DFT results

1. ilmenite sodium antimonate: HSE06+D3 theoretical energy band gap 4.96 eV; vs expt.: band gap = 3.6 eV (ilmenite)
2. Zr6Ge2O (P4/mnc): r²SCAN theoretical energy band gap 0.00 eV
3. Sn3WO6 (P1): DD-r2SCANH with spin-orbit coupling theoretical energy band gap 3.93 eV
4. tetragonal InPaO4 (No. 141): DD-r2SCANH with spin-orbit coupling theoretical energy band gap 4.45 eV
5. antifluorite Li2Te (Fm-3m): HSE06 theoretical energy band gap 3.18 eV
6. tetragonal Ba3Sn2 (No. 96): HSE06 theoretical energy band gap 0.77 eV
7. trigonal Sc4V2O9 (No. 165): HSE06 theoretical energy band gap 2.56 eV
8. monoclinic PdSe2O5 (No. 15): HSE06+D3 theoretical energy band gap 3.00 eV
9. tetragonal Mg2SnGeAs4 (No. 82): HSE06 theoretical energy band gap 1.39 eV
10. AgHg2GaTe4 (I-42m): HSE06 with spin-orbit coupling theoretical energy band gap 0.32 eV
11. Nb6Ni16Si7 (Fm-3m): r²SCAN theoretical energy band gap 0.00 eV
12. orthorhombic Li2Ti3O6 (No. 70): PBEsol theoretical energy band gap 0.00 eV
13. ZrSnO4 (P2/c): HSE06 theoretical energy band gap 5.25 eV
14. wurtzite silicon carbide: an optimally tuned hybrid theoretical energy band gap 3.47 eV; vs expt.: band gap = 3.2 eV (2H)
15. orthorhombic BaCd2O3 (No. 44): evGW0 theoretical energy band gap 1.94 eV
16. orthorhombic SrO3 (No. 41): HSE06 theoretical energy band gap 4.46 eV
17. cubic Tl3O4 (No. 227): PBEsol theoretical energy band gap 0.00 eV
18. trigonal PtSeS (No. 156): HSE06 theoretical energy band gap 0.55 eV
19. ringwoodite (magnesium orthosilicate): HSE06 theoretical energy band gap 6.99 eV; vs expt.: Mg2SiO4 (forsterite, Pnma): band gap = 8.7 eV (300 K, normal-incidence specular reflectance)
20. tetragonal copper aluminum ditelluride (No. 122): DD-r2SCANH with spin-orbit coupling theoretical energy band gap 2.17 eV; vs expt.: band gap = 2.06 eV
21. Ag2HgGeSeS3 (Pmn21): HSE06 theoretical energy band gap 1.07 eV
22. Mg3MoN4 (Pmn21): DD-r2SCANH with spin-orbit coupling theoretical energy band gap 4.92 eV
23. monoclinic HfNF (No. 14): HSE06 theoretical energy band gap 3.67 eV
24. trigonal MgCdSeS (No. 156): HSE06 theoretical energy band gap 2.42 eV